Zn3Cu11GeS15 (P31m)
functional: r2SCAN
total magnetic moment per atom: 0.0 Bohr magnetons per atom

La2SrO4 (Fd-3m)
functional: HSE06
total magnetic moment per atom: 0.0 Bohr magnetons per atom

cristobalite-type BAsO4
functional: HSE06
total magnetic moment per atom: 0.0 Bohr magnetons per atom

AlLiSi2C3 (Cmc21)
functional: r2SCAN
total magnetic moment per atom: 0.0 Bohr magnetons per atom

W2HfN4 (Pnnm)
functional: r2SCAN
total magnetic moment per atom: 0.0 Bohr magnetons per atom

YPd (Cmcm)
functional: r2SCAN
total magnetic moment per atom: 0.0 Bohr magnetons per atom

chalcopyrite MgSiN2
functional: r²SCANh
total magnetic moment per atom: 0.0 Bohr magnetons per atom

VAg3Te4 (P-43m)
functional: r²SCAN+rVV10
total magnetic moment per atom: 0.0 Bohr magnetons per atom

Al11Ga2CoSc (P4mm)
functional: PBEsol
total magnetic moment per atom: 0.0 Bohr magnetons per atom

Tl2GaGe2Si2BO12 (I-4)
functional: r2SCAN
total magnetic moment per atom: 0.0 Bohr magnetons per atom

NbZrAcO6 (P-31c)
functional: PBE0
total magnetic moment per atom: 0.0 Bohr magnetons per atom

Au2SrNaSb2 (P-3m1)
functional: r2SCAN
total magnetic moment per atom: 0.0 Bohr magnetons per atom

Au3AsS3 (P-43m)
functional: r²SCAN+rVV10
total magnetic moment per atom: 0.0 Bohr magnetons per atom

NdO (Fm-3m)
functional: r²SCAN+rVV10
remark: 4f moments left out
total magnetic moment per atom: 0.0 Bohr magnetons per atom

CaNpO4 (C2/m)
functional: r²SCAN+U
total magnetic moment per atom: 0.2 Bohr magnetons per atom

Zr2SrBaSeS5 (Pmc21)
functional: HSE06
total magnetic moment per atom: 0.0 Bohr magnetons per atom